ωB97M-V/SMD//B3LYP-D4 predicts that the Si(OH)₂-O Si-O bond of the ring Si(OH)₂O(SiH₂O)₂ (a strained SiO₂ cluster model) cleaved by HF with HCl in water (3 extra explicit H2O, [preassociated etchant] = 1 M, associative mechanism) (remark: this method missed its lab check; the change with temperature is unreliable) has a Gibbs free energy barrier at 80 °C (largest rise from the reactants or any preceding minimum) of 69.2 kJ mol⁻¹ and a log10 of the reaction rate per bond in 1/s from the Eyring equation at 80 °C with the preassociated etchant complex at 1 M of 2.6. r2SCAN gives Ga on Si's site next to interstitial O in zinc-blende SiGe (space group F-43m) (an ordered alloy, charge -1, Cs symmetry, atom: the defect's O, with 1 Si and 1 Ge as neighbours) a highest single-atom vibrational wavenumber with all other atoms frozen of 893 cm-1, a single-atom vibrational frequency along the axis of intermediate stiffness with all other atoms frozen of 337 cm-1 and an Einstein wavenumber along the softest principal axis (all other atoms fixed) of 143 cm-1. ωB97X-D3(BJ) predicts that the AlHF₂···SiF(CH₃)₃ product complex formed by gas-phase ligand exchange between AlF₃ and SiH(CH₃)₃ (calculated as a singlet) has an Al-F bond length (bond that breaks during the reaction) of 1.91 angstrom, a Mayer bond index of the Al-F bond that the reaction cleaves of 0.44, a Si-H bond length (bond that breaks during the reaction) of 4.38 angstrom, a Mayer bond index of the Si-H bond that the reaction cleaves of 0.00, an aluminum–hydrogen distance for the bond that the reaction forms of 1.57 angstrom and an aluminum-hydrogen bond order from Mayer analysis for the bond that the reaction forms of 0.97. LAK on r2SCAN geometries gives a Zn atom (bonded to 4 O; 2.74 Å from the defect) at interstitial H (charge -1; as H on metal; nearest metals In at 1.8 Å, Ga at 2.2 Å, Zn at 2.6 Å, Zn at 2.7 Å and Ga at 2.9 Å) in amorphous InGaZnO_x (In/Ga/Zn molar ratio 5/1/6) (remark: such values missed their lab check; a learned potential made the glass; usually not the lowest form at this charge) a C_Q(⁶⁷Zn) of -25.3 MHz. HSE06 predicts that Ge on Al's site next to a vacancy of Al in wurtzite AlN (space group P63mc) (charge +1, spin 3/2, about Cs symmetry, nucleus: Al with 4 N at 1.87 to 1.90 Å, 3.18 Å from the atom with the most spin, mean of 2 alike) (remark: the isotropic part lacks core polarization) has a ²⁷Al isotropic hyperfine coupling constant of -9.54 MHz and a b(²⁷Al) = (A∥ − A_iso)/2 of 0.32 MHz. rev-vdW-DF2 predicts that Si₂H₆* dissociation into SiH₃SiH₂* + H* on the Ru(0001) surface at an acac coverage of 2.5 nm⁻² (1.59 nm² cell, acac: acetylacetonate) (remark: this method missed its lab check on clean surfaces' barriers; any barrier to entering the layer is left out) has a transition-state energy relative to the gas-phase reactant of -4.20 eV. r2SCAN+rVV10 predicts that Li and Y co-doped wurtzite ZnO (8.33% and 8.33% of cation sites, respectively) (stress-free, single Zn₄₀Li₄Y₄O₄₈ special quasirandom structure, collective polarization reversal through the hexagonal-BN-like intermediate) (remark: this method missed its lab check; real films switch at far lower fields) has an Ec (intrinsic, max. path slope, forward) of 10.1 MV/cm and an intrinsic coercive field for backward switching, from the steepest slope of the energy path of 11.0 MV/cm. r2SCAN on HSE06 geometries predicts that the Nb(Hf)-Fᵢ complex in baddeleyite-type hafnium dioxide (charge +1, spin 1/2, about C1 symmetry, nucleus: Nb with 7 O at 1.90 to 2.28 Å, part of the defect, 3.88 Å from the atom with the most spin) (remark: transition-metal guests' couplings missed their lab check; in a test radical the isotropic part was over 25% off the all-electron value) has an isotropic hyperfine parameter a(⁹³Nb) of 0.88 MHz and an axial part (A∥ − A_iso)/2 of the niobium-93 hyperfine tensor of 0.32 MHz. ωB97M-V/C-PCM//B3LYP-D4 predicts that aqueous peracetic acid oxidizing the Si-Si bond of the SiGe model cluster SiF₃-Si(GeH₃)₃ (3 more waters included explicitly, 1 mol dm⁻³ etchant, oxidation proceeds stepwise) (remark: this method missed its lab check) has a relative Gibbs energy of the pre-reactive complex (25 °C, separated reactants as zero) of 32.7 kJ mol⁻¹, a Gibbs free energy of the first transition state (Si-O bond formation and H transfer) relative to the separated reactants at 25 °C of 45.8 kJ mol⁻¹, a G(adduct intermediate) − G(separated reactants) at 25 °C of 52.5 kJ mol⁻¹, a ΔG(25 °C) for separated reactants → TS2 (Si–Si and O–O cleavage with Si–O formation and H transfer) of 53.8 kJ mol⁻¹ and a free energy of the product complex with respect to the isolated reactants at 25 °C of -480.7 kJ mol⁻¹. LAK on r2SCAN geometries predicts that an H atom (of a hydroxyl; nearest O at 0.983 and 1.94 Å; its O has Ga at 2.05 Å (which has 3 O), Zn at 2.11 Å (4 O), In at 2.34 Å (6 O)) at interstitial H (charge -1; as a hydroxyl; nearest metals Ga at 2.3 Å, Zn at 2.4 Å, Zn at 2.7 Å, In at 2.8 Å and Ga at 2.8 Å) in amorphous In-Ga-Zn oxide (In:Ga:Zn = 1:3:2) (remark: such values missed their lab check, which had only other elements; a learned potential made the glass; metals trap two of the electrons, and in HSE06 such forms are almost never as stable as charge +1; includes a lasting rearrangement of the glass) has a C_Q(²H) of 0.239 MHz and a quadrupolar asymmetry of 0.08. PW6B95-D3(BJ)//ωB97X-D3(BJ) predicts that the gas-phase reaction CoCp2 + SiF(OSiH3)3 → CoCpF + Si(OSiH3)3(cyclo[CHCHCHCHCH]) (second reactant: a molecular model of a fluoride; surface modeled: silica) (remark: not checked against measurements; the saddle lies below the separated products; spin-contaminated) has an activation enthalpy at 298 K relative to the separated reactants on the doublet surface of 157.4 kJ mol⁻¹. HSE06 ΔSCF on r2SCAN+rVV10 geometries gives a C atom (in C2H7GaN; bonded to 2 H, C and Ga) of the adsorbed product of the step O-GaEt2* + NH3 → O-GaEt(NH2)* + C2H6 (earlier: GaEt3 binds at O-H and loses Et as C2H6) on α-cristobalite SiO₂(101) surface with 4.9 single silanol groups per nm² (surface coverage 0.61 nm⁻²) (remark: not checked against measurements; the product may have lower forms) a C 1s chemical shift relative to C bonded to 2 H, C and Ga in gas-phase Ga(C2H5)3 of 0.46 eV.